Simulation summary

α-quartz O2Si (P3221), Nb substituting for Si (NbSi), ground-state structure at each charge state q
functional: hybrid DFT (HSE06)
remark: not checked against measurements
relaxation volume (charge -1, Fermi level at the valence band top): 22.3 Å³
relaxation volume (charge -1, Fermi level at the conduction band bottom): 5.5 Å³